titanium cobalt germanide (TiCoGe) (space group P4/nmm) by DFT-r2SCAN => density 7.08 g/cm³, cohesive energy 4.96 eV/atom, states at Fermi level 0.364 per eV per atom